First-principles data

[r2SCAN meta-GGA] Ir2NiBa (space group R3m), recoil-free γ-ray resonance absorption by iridium-193: average isomer shift relative to Ir metal = 1.98 mm/s
[r2SCAN+rVV10 shifted to the HSE06 gap] Cs2NbTe3 (space group Cmcm): n_a(589 nm) = 2.53, refractive index n_b at 589 nm = 2.64, refractive index for 589 nm light polarised parallel to the c-axis = 2.89
[r2SCAN meta-GGA] Li2NaBO3 (space group P2_1/c): d_NN(B–O) = 1.37 Å, d_NN(Li–O) = 1.87 Å, d_NN(Na–O) = 2.27 Å
[r2SCAN meta-GGA] Pd8Pt2Sn (space group C2/m) (remark: metallic, and in good metals electrons carry most of the heat): Pugh's ratio B/G = 3.93, longitudinal sound velocity = 4.41 km/s, transverse sound velocity = 1.92 km/s, average acoustic velocity = 2.17 km/s, Θ_D = 260 K, κ_min = 0.74 W m-1 K-1